First-principles data

tetragonal Ni₃Zn in I4/mmm was studied in DFT-r2SCAN, where its ρ_calc equals 9.11 g/cm^3, its energy relative to competing phases equals 16 meV/atom, its energy of cohesion equals 3.97 eV per atom and its total DOS at the Fermi energy equals 0.64 per eV per atom. orthorhombic CuInS₃Sr in Cmcm was studied in r2SCAN+rVV10, where its ρ_calc equals 4.89 g/cm^3, its energy relative to competing phases equals 59 meV/atom and its energy of cohesion equals 4.18 eV per atom. Within r2SCAN+U, monoclinic CrO₅SiY in C2/c is found to have a ρ_calc of 4.62 g/cm^3. orthorhombic Li₅S₄Sc in P222₁ (no spin) was studied in DFT-r2SCAN, where its ρ_calc equals 1.87 g/cm^3 and its energy of cohesion equals 3.99 eV per atom. monoclinic CoB₂O₄ (cobalt metaborate) in Pc was studied in r2SCAN+U, where its ρ_calc equals 4.06 g/cm^3 and its energy relative to competing phases equals 57 meV/atom. monoclinic As₄FeNi in P2/m was studied in DFT-r2SCAN, where its ρ_calc equals 7.29 g/cm^3, its energy relative to competing phases equals -8 meV/atom, its energy of cohesion equals 3.68 eV per atom and its total DOS at the Fermi energy equals 0.18 per eV per atom. Measurements on Fe0.5Ni0.5As2 (alloy, loellingite, Pnnm) find a density of 7.28 g/cm³. rhombohedral RbIO₃ (rubidium iodate) in R3m was studied in DFT-r2SCAN, where its ρ_calc equals 4.62 g/cm^3, its energy relative to competing phases equals -115 meV/atom and its energy of cohesion equals 3.11 eV per atom. In the lab, it shows a density of 4.56 g/cm³. Within DFT-PBE, Na2TiAs2 in Ibam is found to have a ρ_calc of 3.10 g/cm^3, an energy relative to competing phases of 72 meV/atom and an energy of cohesion of 3.25 eV per atom. Within DFT-PBEsol, cubic Fe₂NNi₆ in Fm3̄m is found to have a ρ_calc of 8.54 g/cm^3 and a total DOS at the Fermi energy of 1.66 per eV per atom. LaRh6Ge4 in P-6m2 was studied in DFT-r2SCAN, where its ρ_calc equals 10.03 g/cm^3, its energy relative to competing phases equals -41 meV/atom, its energy of cohesion equals 5.51 eV per atom and its total DOS at the Fermi energy equals 0.35 per eV per atom. hexagonal CsKO₂ in P6̄2m was studied in r2SCAN+rVV10, where its ρ_calc equals 4.07 g/cm^3, its energy relative to competing phases equals 31 meV/atom and its energy of cohesion equals 3.05 eV per atom. trigonal Co₄Li₃S₈ in P3̄m1 was studied in DFT-r2SCAN, where its ρ_calc equals 3.85 g/cm^3, its energy relative to competing phases equals 30 meV/atom, its energy of cohesion equals 3.93 eV per atom and its total DOS at the Fermi energy equals 0.51 per eV per atom. Within DFT-PBE, tetragonal GdRhS₂ in P4/mmm is found to have a ρ_calc of 6.94 g/cm^3, an energy relative to competing phases of 270 meV/atom, an energy of cohesion of 5.04 eV per atom and a total DOS at the Fermi energy of 0.68 per eV per atom. Within r2SCAN+U, tetragonal CrO₆SbTi in P4₂nm is found to have a ρ_calc of 5.47 g/cm^3 and an energy relative to competing phases of 2 meV/atom. tetragonal FeIr₄Zr in I4/mmm was studied in DFT-r2SCAN, where its ρ_calc equals 17.18 g/cm^3, its energy relative to competing phases equals 32 meV/atom, its energy of cohesion equals 7.04 eV per atom and its total DOS at the Fermi energy equals 0.51 per eV per atom. Within DFT-PBE, AlSb in Pa-3 is found to have a ρ_calc of 4.50 g/cm^3, an energy relative to competing phases of 115 meV/atom, an energy of cohesion of 3.12 eV per atom and a total DOS at the Fermi energy of 0.00 per eV per atom. In the lab, AlSb (F-43m) shows a density of 4.26 g/cm³ (300 K). In the lab, AlSb (zincblende, F-43m) shows a cohesive energy of 3.3 eV per atom. Within DFT-r2SCAN, trigonal CoNaS₂ in P3̄m1 is found to have a ρ_calc of 3.76 g/cm^3 and an energy of cohesion of 3.77 eV per atom. Within rev-vdW-DF2, SBr2 in Cc is found to have a ρ_calc of 3.62 g/cm^3 and an energy relative to competing phases of 115 meV/atom. Within r2SCAN+U, tetragonal FeKO₄Th in P4/nmm is found to have a ρ_calc of 6.41 g/cm^3. triclinic CdCl₂Hg₂Se₂ in P1 (no spin) was studied in DFT-PBE, where its ρ_calc equals 5.82 g/cm^3 and its energy of cohesion equals 1.91 eV per atom. Within r2SCAN+U, pyrochlore Mn₂O₇Sc₂ is found to have a ρ_calc of 4.70 g/cm^3 and an energy relative to competing phases of -35 meV/atom. Within r2SCAN+rVV10, CsSc(SeO3)2 in P63mc is found to have a ρ_calc of 4.01 g/cm^3, an energy relative to competing phases of 107 meV/atom and an energy of cohesion of 4.58 eV per atom. Within r2SCAN+U, hexagonal F₃LiMn in P6₃22 is found to have a ρ_calc of 3.64 g/cm^3 and an energy relative to competing phases of 19 meV/atom. Within r2SCAN+rVV10, Na2AgSb in P63/mmc is found to have a ρ_calc of 4.63 g/cm^3, an energy relative to competing phases of 22 meV/atom and an energy of cohesion of 2.46 eV per atom.